Relaxed structures from a DFT study of Hf on Ge's site at the Lomer edge dislocation in Ge (Fd-3m)

They can include metastable forms and reference structures, such as a clean host or a free molecule. Learned potentials proposed many of the starting structures, and made any amorphous part.

The defect in the dipole's cell (Ge559Hf), relaxed in r2SCAN:
560
Lattice="19.962 -20.1924 -2.0262 19.9653 20.1924 1.9898 0 0 16.0607" pbc="T T T"
Ge 27.842 -0.492 -0.061
Ge 20.048 -18.032 -0.017
Ge 22.153 -16.588 -0.021
Ge 18.184 -16.53 -0.017
Ge 20.495 -12.254 -0.012
Ge 24.499 -12.266 -0.023
Ge 16.582 -12.211 -0.017
Ge 12.638 -12.107 -0.028
Ge 14.646 -10.783 -0.024
Ge 18.554 -10.79 -0.016
Ge 22.503 -10.807 -0.019
Ge 26.567 -10.843 -0.026
Ge 8.648 -6.782 -0.013
Ge 12.639 -6.779 -0.015
Ge 16.513 -6.612 -0.018
Ge 20.39 -6.487 -0.02
Ge 24.428 -6.436 -0.025
Ge 28.554 -6.299 -0.027
Ge 32.659 -6.301 -0.03
Ge 10.642 -5.479 -0.012
Ge 6.785 -5.272 -0.011
Ge 14.501 -5.269 -0.013
Ge 18.348 -5.058 -0.019
Ge 22.33 -5.027 -0.021
Ge 26.401 -4.938 -0.026
Ge 34.814 -4.947 -0.033
Ge 30.604 -4.77 -0.026
Ge 9.394 -1.315 -0.01
Ge 11.886 -1.315 -0.009
Ge 5.632 -0.823 -0.006
Ge 15.646 -0.823 -0.015
Ge 1.601 -0.743 -0.005
Ge 19.677 -0.746 -0.016
Ge 23.717 -0.689 -0.018
Ge 37.489 -0.677 -0.042
Ge 33.379 -0.571 0.033
Ge 28.65 8.008 1.919
Ge 19.686 -19.444 1.989
Ge 22.335 -15.153 1.987
Ge 18.362 -15.12 1.994
Ge 20.4 -13.687 1.991
Ge 24.424 -13.735 1.984
Ge 16.519 -13.577 1.994
Ge 10.639 -9.438 1.992
Ge 14.656 -9.434 1.983
Ge 18.556 -9.395 1.991
Ge 22.503 -9.354 1.986
Ge 26.568 -9.337 1.982
Ge 30.606 -9.33 1.979
Ge 8.632 -8.109 1.997
Ge 12.652 -8.112 1.991
Ge 16.579 -7.983 1.988
Ge 20.485 -7.914 1.989
Ge 24.504 -7.904 1.984
Ge 28.58 -7.82 1.98
Ge 10.641 -4.18 1.998
Ge 6.868 -3.91 1.998
Ge 14.415 -3.91 1.996
Ge 18.163 -3.643 1.99
Ge 22.148 -3.595 1.987
Ge 26.277 -3.459 1.97
Ge 34.949 -3.498 1.984
Ge 30.596 -3.246 1.99
Ge 8.869 -2.604 1.998
Ge 12.412 -2.605 1.998
Ge 5.191 -2.223 2.002
Ge 16.09 -2.221 1.993
Ge 20.039 -2.155 1.991
Ge 24.062 -2.104 1.988
Ge 37.139 -2.099 1.969
Ge 32.951 -2.007 2.017
Ge 28.252 -1.921 1.966
Ge 8.273 1.97 2.002
Ge 13.012 1.971 1.995
Ge 4.105 2.113 2.006
Ge 17.181 2.114 1.991
Ge 21.204 2.16 1.989
Ge 25.157 2.229 1.992
Ge 36.084 2.229 1.988
Ge 28.868 2.666 2.001
Ge 10.641 3.24 1.998
Ge 6.302 3.497 2.002
Ge 14.982 3.497 1.995
Ge 19.096 3.604 1.991
Ge 23.081 3.646 1.99
Ge 26.831 3.917 1.983
Ge 34.401 3.907 1.975
Ge 30.64 4.244 1.972
Ge 8.619 7.831 1.999
Ge 12.67 7.831 1.997
Ge 16.752 7.924 1.994
Ge 20.768 7.923 1.989
Ge 24.664 7.994 1.993
Ge 10.643 9.34 1.998
Ge 14.683 9.348 1.995
Ge 18.755 9.372 1.991
Ge 22.692 9.409 1.989
Ge 26.643 9.364 1.953
Ge 30.604 9.416 1.976
Ge 24.744 13.57 1.977
Ge 16.828 13.747 1.992
Ge 20.86 13.703 1.989
Ge 22.906 15.125 1.984
Ge 18.919 15.163 1.989
Ge 32.378 2.633 2.054
Ge 20.049 -18.035 3.997
Ge 22.154 -16.589 3.994
Ge 18.176 -16.544 3.997
Ge 20.495 -12.258 3.997
Ge 24.5 -12.266 3.991
Ge 16.587 -12.207 4.001
Ge 12.667 -12.078 4.003
Ge 10.647 -10.765 4.005
Ge 14.666 -10.756 4.002
Ge 18.559 -10.788 3.999
Ge 22.504 -10.807 3.993
Ge 26.567 -10.843 3.989
Ge 8.643 -6.782 4.007
Ge 12.636 -6.785 4.003
Ge 16.509 -6.618 4.002
Ge 20.389 -6.488 3.995
Ge 24.431 -6.431 3.987
Ge 28.551 -6.305 3.991
Ge 32.659 -6.306 3.986
Ge 10.641 -5.483 4.005
Ge 6.783 -5.271 4.007
Ge 14.498 -5.273 4.004
Ge 18.345 -5.062 3.999
Ge 22.33 -5.027 3.995
Ge 34.822 -4.963 3.986
Ge 26.406 -4.931 3.983
Ge 30.599 -4.78 3.992
Ge 9.395 -1.316 4.005
Ge 11.888 -1.315 4.005
Ge 5.635 -0.826 4.011
Ge 15.647 -0.823 4
Ge 1.607 -0.75 4.012
Ge 19.679 -0.746 3.998
Ge 23.722 -0.687 3.995
Ge 37.494 -0.691 3.982
Ge 33.391 -0.562 3.993
Ge 27.83 -0.536 3.99
Ge 7.863 0.552 4.009
Ge 13.419 0.553 4.002
Ge 3.762 0.693 4.013
Ge 17.522 0.695 3.998
Ge 21.563 0.75 3.995
Ge 25.599 0.828 3.994
Ge 35.621 0.826 3.986
Ge 29.366 1.326 3.986
Ge 31.853 1.299 4.009
Ge 10.644 4.777 4.006
Ge 6.435 4.96 4.009
Ge 14.853 4.96 4.002
Ge 18.918 5.038 3.998
Ge 22.899 5.063 3.997
Ge 26.749 5.275 3.992
Ge 34.473 5.271 3.982
Ge 30.62 5.484 4.006
Ge 8.592 6.311 4.007
Ge 12.694 6.311 4.004
Ge 16.825 6.456 4.001
Ge 20.859 6.496 3.997
Ge 24.734 6.615 3.994
Ge 28.62 6.773 3.99
Ge 32.612 6.786 3.989
Ge 26.617 10.728 3.963
Ge 18.757 10.825 3.998
Ge 22.695 10.799 3.995
Ge 14.685 10.852 4.002
Ge 24.69 12.186 3.977
Ge 16.754 12.276 3.999
Ge 20.766 12.277 3.996
Ge 12.67 12.37 4.003
Ge 23.087 16.542 3.994
Ge 19.095 16.602 3.994
Ge 21.209 18.035 3.993
Ge 19.686 -19.445 6.004
Ge 22.335 -15.153 6.002
Ge 18.362 -15.12 6.001
Ge 20.4 -13.687 6
Ge 24.425 -13.734 5.999
Ge 16.519 -13.577 6.008
Ge 10.639 -9.438 6.018
Ge 14.655 -9.434 6.021
Ge 18.556 -9.395 6.008
Ge 22.505 -9.35 5.999
Ge 26.566 -9.34 5.998
Ge 30.605 -9.331 5.994
Ge 8.632 -8.109 6.017
Ge 12.651 -8.112 6.016
Ge 16.578 -7.984 6.015
Ge 20.485 -7.914 6.004
Ge 24.507 -7.898 5.998
Ge 28.575 -7.826 5.996
Ge 10.642 -4.18 6.013
Ge 6.87 -3.911 6.016
Ge 14.416 -3.909 6.011
Ge 18.165 -3.643 6.006
Ge 22.15 -3.594 6.002
Ge 26.27 -3.478 5.998
Ge 34.957 -3.499 5.991
Ge 30.61 -3.237 5.994
Ge 8.87 -2.604 6.013
Ge 12.414 -2.605 6.012
Ge 5.193 -2.224 6.019
Ge 16.091 -2.221 6.007
Ge 20.04 -2.154 6.005
Ge 24.065 -2.104 6.002
Ge 37.152 -2.113 5.987
Ge 28.242 -1.957 5.998
Ge 32.985 -1.979 5.991
Ge 8.273 1.97 6.016
Ge 13.013 1.97 6.01
Ge 4.106 2.112 6.02
Ge 17.182 2.114 6.006
Ge 21.204 2.159 6.003
Ge 25.158 2.226 6.001
Ge 36.064 2.228 5.989
Ge 28.839 2.612 5.996
Ge 32.395 2.596 5.993
Ge 10.642 3.24 6.013
Ge 6.303 3.497 6.016
Ge 14.982 3.496 6.01
Ge 19.097 3.603 6.006
Ge 23.081 3.644 6.002
Ge 26.833 3.913 5.997
Ge 34.389 3.914 5.992
Ge 30.623 4.167 5.994
Ge 8.619 7.831 6.014
Ge 12.67 7.831 6.012
Ge 16.753 7.923 6.008
Ge 20.766 7.923 6.003
Ge 24.668 7.986 5.999
Ge 28.598 8.107 5.996
Ge 10.643 9.339 6.013
Ge 14.683 9.347 6.01
Ge 18.755 9.372 6.006
Ge 22.694 9.403 6.001
Ge 26.596 9.426 5.998
Ge 24.755 13.552 5.997
Ge 16.835 13.737 6.009
Ge 20.86 13.705 6.002
Ge 22.915 15.114 6
Ge 18.92 15.165 6.002
Ge 20.048 -18.032 8.01
Ge 22.153 -16.588 8.009
Ge 18.184 -16.53 8.01
Ge 20.495 -12.254 8.005
Ge 24.498 -12.267 8.007
Ge 16.582 -12.21 8.018
Ge 12.638 -12.108 8.036
Ge 14.645 -10.783 8.028
Ge 18.555 -10.789 8.014
Ge 22.504 -10.805 8.005
Ge 26.566 -10.844 8.006
Ge 8.648 -6.782 8.027
Ge 12.639 -6.778 8.022
Ge 16.513 -6.612 8.021
Ge 20.391 -6.488 8.011
Ge 24.431 -6.432 8.011
Ge 28.552 -6.305 8.001
Ge 32.659 -6.306 8
Ge 10.642 -5.479 8.022
Ge 6.785 -5.271 8.025
Ge 14.501 -5.269 8.02
Ge 18.348 -5.059 8.015
Ge 22.33 -5.028 8.01
Ge 34.821 -4.963 7.995
Ge 26.406 -4.932 8.013
Ge 30.599 -4.78 7.997
Ge 9.396 -1.315 8.02
Ge 11.888 -1.315 8.02
Ge 1.608 -0.75 8.027
Ge 5.635 -0.825 8.026
Ge 15.648 -0.823 8.015
Ge 19.68 -0.745 8.013
Ge 23.722 -0.687 8.009
Ge 37.494 -0.691 7.992
Ge 33.391 -0.562 7.988
Ge 27.83 -0.537 8.006
Ge 7.863 0.553 8.024
Ge 13.419 0.554 8.017
Ge 3.761 0.694 8.028
Ge 17.523 0.695 8.013
Ge 21.564 0.75 8.01
Ge 25.599 0.827 8.007
Ge 35.62 0.826 7.991
Ge 29.366 1.326 8.005
Ge 31.853 1.299 7.979
Ge 10.643 4.778 8.021
Ge 6.435 4.96 8.024
Ge 14.853 4.96 8.017
Ge 18.918 5.038 8.012
Ge 22.899 5.063 8.007
Ge 26.749 5.275 8.001
Ge 34.473 5.272 8.002
Ge 30.621 5.484 7.98
Ge 8.592 6.311 8.022
Ge 12.694 6.311 8.019
Ge 16.825 6.456 8.016
Ge 20.859 6.496 8.011
Ge 24.734 6.615 8.004
Ge 28.621 6.773 8.002
Ge 32.613 6.786 7.998
Ge 26.616 10.729 8.032
Ge 18.759 10.823 8.015
Ge 22.694 10.802 8.006
Ge 14.685 10.851 8.018
Ge 24.689 12.188 8.019
Ge 16.757 12.271 8.017
Ge 20.764 12.281 8.01
Ge 12.67 12.367 8.019
Ge 23.091 16.538 8.008
Ge 19.105 16.592 8.014
Ge 21.214 18.03 8.009
Ge 32.379 2.633 9.932
Ge 19.678 -19.432 10.024
Ge 22.333 -15.153 10.017
Ge 18.377 -15.102 10.012
Ge 20.409 -13.676 10.011
Ge 24.424 -13.735 10.015
Ge 16.521 -13.581 10.026
Ge 10.647 -9.446 10.036
Ge 14.654 -9.439 10.031
Ge 18.557 -9.396 10.023
Ge 22.502 -9.357 10.015
Ge 26.568 -9.337 10.013
Ge 30.607 -9.33 10.01
Ge 8.638 -8.116 10.034
Ge 12.652 -8.112 10.028
Ge 16.578 -7.987 10.027
Ge 20.485 -7.915 10.019
Ge 24.503 -7.906 10.015
Ge 28.58 -7.821 10.011
Ge 10.642 -4.176 10.029
Ge 6.869 -3.907 10.031
Ge 14.416 -3.907 10.027
Ge 18.165 -3.64 10.021
Ge 22.149 -3.595 10.017
Ge 26.277 -3.459 10.025
Ge 34.949 -3.498 9.998
Ge 30.597 -3.245 9.999
Ge 8.87 -2.601 10.029
Ge 12.413 -2.602 10.028
Ge 5.191 -2.221 10.034
Ge 16.091 -2.219 10.023
Ge 20.041 -2.153 10.02
Ge 24.062 -2.104 10.017
Ge 37.139 -2.099 10.005
Ge 32.952 -2.006 9.966
Ge 28.253 -1.921 10.03
Ge 8.272 1.97 10.031
Ge 13.012 1.971 10.024
Ge 4.105 2.113 10.035
Ge 17.181 2.114 10.02
Ge 21.204 2.16 10.017
Ge 25.158 2.23 10.009
Ge 36.085 2.229 9.989
Ge 28.869 2.667 9.989
Ge 10.641 3.24 10.028
Ge 6.302 3.497 10.031
Ge 14.982 3.497 10.024
Ge 19.096 3.604 10.02
Ge 23.081 3.647 10.015
Ge 26.831 3.918 10.01
Ge 34.402 3.907 10.009
Ge 30.642 4.244 10.014
Ge 8.618 7.831 10.03
Ge 12.67 7.83 10.027
Ge 16.753 7.923 10.023
Ge 20.768 7.923 10.018
Ge 24.663 7.995 10.004
Ge 10.643 9.339 10.029
Ge 14.683 9.347 10.026
Ge 18.756 9.372 10.023
Ge 22.691 9.411 10.011
Ge 26.642 9.365 10.041
Ge 30.603 9.415 10.014
Ge 24.744 13.57 10.02
Ge 16.834 13.738 10.024
Ge 20.861 13.703 10.022
Ge 22.906 15.126 10.021
Ge 18.92 15.164 10.024
Ge 28.649 8.008 10.073
Ge 33.38 -0.569 11.949
Ge 31.807 1.328 11.917
Ge 19.997 -18.011 12.028
Ge 22.127 -16.585 12.025
Ge 18.143 -16.478 12.028
Ge 20.494 -12.259 12.027
Ge 24.5 -12.266 12.022
Ge 16.585 -12.21 12.031
Ge 12.654 -12.145 12.034
Ge 14.642 -10.791 12.032
Ge 18.557 -10.79 12.03
Ge 22.502 -10.809 12.023
Ge 26.568 -10.842 12.02
Ge 8.648 -6.78 12.037
Ge 12.639 -6.779 12.034
Ge 16.512 -6.613 12.032
Ge 20.39 -6.488 12.026
Ge 24.428 -6.437 12.023
Ge 28.554 -6.3 12.019
Ge 32.659 -6.301 12.016
Ge 10.642 -5.479 12.036
Ge 6.785 -5.271 12.038
Ge 14.501 -5.269 12.034
Ge 18.348 -5.059 12.029
Ge 22.33 -5.028 12.025
Ge 26.401 -4.938 12.022
Ge 34.814 -4.947 12.014
Ge 30.604 -4.771 12.015
Ge 9.395 -1.313 12.036
Ge 11.887 -1.313 12.035
Ge 5.632 -0.822 12.042
Ge 15.646 -0.822 12.03
Ge 1.599 -0.74 12.047
Ge 19.677 -0.745 12.027
Ge 23.717 -0.688 12.022
Ge 37.489 -0.677 12.016
Ge 7.861 0.554 12.039
Ge 13.417 0.555 12.032
Ge 3.757 0.696 12.043
Ge 17.52 0.697 12.028
Ge 21.558 0.754 12.025
Ge 25.588 0.837 12.019
Ge 35.618 0.854 12.002
Ge 10.642 4.777 12.036
Ge 6.434 4.96 12.04
Ge 14.851 4.96 12.032
Ge 18.916 5.039 12.027
Ge 22.9 5.063 12.022
Ge 26.741 5.313 11.996
Ge 34.467 5.284 12.008
Ge 8.591 6.311 12.038
Ge 12.693 6.311 12.035
Ge 16.824 6.456 12.031
Ge 20.86 6.496 12.026
Ge 24.722 6.636 12.009
Ge 32.546 6.715 12.008
Ge 26.614 10.734 12.029
Ge 18.757 10.825 12.031
Ge 22.697 10.796 12.024
Ge 14.685 10.852 12.034
Ge 24.686 12.19 12.025
Ge 16.754 12.275 12.034
Ge 20.767 12.275 12.027
Ge 12.67 12.369 12.035
Ge 23.084 16.548 12.028
Ge 19.096 16.602 12.033
Ge 21.206 18.039 12.029
Ge 27.843 -0.49 12.057
Ge 29.328 1.452 12.064
Ge 28.762 6.614 12.074
Ge 30.711 5.157 12.243
Ge 19.68 -19.434 14.031
Ge 22.334 -15.152 14.033
Ge 18.378 -15.101 14.044
Ge 20.409 -13.676 14.041
Ge 24.425 -13.735 14.029
Ge 16.521 -13.581 14.037
Ge 10.647 -9.446 14.035
Ge 14.654 -9.439 14.033
Ge 18.557 -9.396 14.037
Ge 22.501 -9.357 14.031
Ge 26.568 -9.337 14.028
Ge 30.607 -9.329 14.025
Ge 8.638 -8.116 14.041
Ge 12.652 -8.112 14.04
Ge 16.578 -7.988 14.037
Ge 20.485 -7.915 14.034
Ge 24.502 -7.907 14.03
Ge 28.58 -7.82 14.026
Ge 10.642 -4.176 14.042
Ge 6.868 -3.908 14.044
Ge 14.415 -3.906 14.041
Ge 18.165 -3.64 14.035
Ge 22.149 -3.594 14.032
Ge 26.266 -3.471 14.028
Ge 34.944 -3.476 14.021
Ge 30.609 -3.234 14.024
Ge 8.869 -2.601 14.043
Ge 12.413 -2.601 14.043
Ge 5.19 -2.222 14.048
Ge 16.091 -2.219 14.038
Ge 20.041 -2.151 14.035
Ge 24.062 -2.1 14.032
Ge 37.145 -2.102 14.017
Ge 28.251 -1.95 14.028
Ge 32.964 -1.944 14.021
Ge 33.324 1.506 14.023
Ge 8.265 1.97 14.047
Ge 13.004 1.97 14.041
Ge 17.166 2.113 14.037
Ge 21.168 2.156 14.034
Ge 25.075 2.192 14.031
Ge 35.953 2.347 14.019
Ge 28.69 2.933 14.026
Hf 31.172 3.109 14.025
Ge 10.635 3.241 14.044
Ge 6.292 3.498 14.047
Ge 14.972 3.497 14.04
Ge 19.075 3.605 14.036
Ge 23.034 3.645 14.033
Ge 26.607 3.999 14.027
Ge 34.05 3.979 14.022
Ge 8.619 7.831 14.045
Ge 12.67 7.831 14.042
Ge 16.753 7.923 14.039
Ge 20.769 7.922 14.034
Ge 24.669 7.987 14.03
Ge 28.638 8.025 14.027
Ge 10.644 9.34 14.044
Ge 14.683 9.347 14.041
Ge 18.756 9.371 14.038
Ge 22.696 9.404 14.031
Ge 26.635 9.375 14.028
Ge 30.621 9.395 14.025
Ge 24.745 13.569 14.029
Ge 16.828 13.747 14.041
Ge 20.86 13.703 14.035
Ge 22.906 15.124 14.032
Ge 18.919 15.163 14.037
Ge 4.086 2.117 14.051
Ge 30.712 5.159 15.804
Ge 13.417 0.554 16.048
Ge 17.519 0.696 16.044
Ge 21.557 0.753 16.041
Ge 25.587 0.837 16.043
Ge 35.616 0.852 16.037
Ge 29.328 1.451 15.988
Ge 14.851 4.96 16.048
Ge 18.916 5.039 16.045
Ge 22.901 5.063 16.043
Ge 34.467 5.284 16.037
Ge 12.693 6.311 16.05
Ge 16.824 6.456 16.047
Ge 20.86 6.495 16.043
Ge 24.723 6.635 16.049
Ge 28.762 6.614 15.979
Ge 32.546 6.716 16.04
Ge 26.614 10.734 16.027
Ge 18.757 10.825 16.045
Ge 22.697 10.797 16.039
Ge 14.685 10.853 16.048
Ge 24.686 12.19 16.033
Ge 16.754 12.277 16.046
Ge 20.767 12.276 16.041
Ge 12.67 12.371 16.049
Ge 23.084 16.547 16.039
Ge 19.098 16.599 16.044
Ge 21.207 18.037 16.04
Ge 7.861 0.553 16.055
Ge 3.757 0.695 16.058
Ge 31.806 1.325 16.131
Ge 10.643 4.778 16.052
Ge 6.434 4.96 16.055
Ge 26.742 5.311 16.058
Ge 8.591 6.311 16.052
